Simulation summary

Q: What does HSE06 give for Mn on Hf's site in monoclinic HfO2 [P21/c] (in its lowest form at each charge) (remark: the supercell may bias an open shell's anisotropy; not checked against measurements)?
A: The change in charged-state formation energy at EF = VBM, q = -1, hydrostatic ΔV/V = -1.5% is 1 meV, the change in charged-state formation energy at EF = VBM, q = -1, hydrostatic ΔV/V = +1.5% is 12 meV, the ΔE_form (+2% biaxial strain, (001) plane, q = -1, EF at VBM) is 1 meV, the change in defect formation energy at -1% strain under uniaxial stress along [100], charge state -1, Fermi level at the VBM is 35 meV and the change in defect formation energy at +1% strain under uniaxial stress along [100], charge state -1, Fermi level at the VBM is -37 meV.